Computed values

1. ordered In₀.₅Al₀.₅N (P3m1, No. 156), +1.5% (0001) biaxial strain: PBEsol+D3(BJ) theoretical direct band gap 0.826 eV [observed: In0.5Al0.5N (alloy, wurtzite, P63mc): optical gap 2.56 eV (film, sputtered on sapphire, degenerate n-type 10^20-10^21 cm-3, Burstein-Moss shifted)]
2. ordered Ge₂.₅Si₀.₅N₄ (I4̄, No. 82): HSE06@PBE theoretical direct band gap 4.046 eV
3. zinc oxide (ZnO) (P6₃/mmc, No. 194): PBEsol+D3(BJ) theoretical direct band gap 0.643 eV [observed: ZnO (hexagonal, P63mc): band gap 3.3 eV]
4. HfSi₂O₆ (C222, No. 21): DFT (r2SCAN) theoretical direct band gap 5.705 eV
5. tungsten molybdenum oxide (W₂MoO₉) (Cmmm, No. 65), -3% (100) biaxial strain: DFT (PBE) theoretical direct band gap 0.997 eV
6. ordered GeS₀.₂₅Te₀.₇₅ (Pm, No. 6): HSE06@PBE (remark: doubtful: the step to a band edge, which was taken from another method's bands, may not hold here) theoretical direct band gap 0.469 eV
7. rutile TiO2 (P42/mnm), +2% uniaxial strain along [001], other dimensions held: GW (G₀W₀@PBE) theoretical direct band gap 3.119 eV [observed: unstrained TiO2 (rutile, P42/mnm): smallest direct gap 3.2 eV]
8. barium strontium tungsten oxide (Ba₂SrWO₆) (R3̄, No. 148), +1% [0001] uniaxial strain, lateral dimensions fixed: DFT (PBEsol) theoretical direct band gap 3.011 eV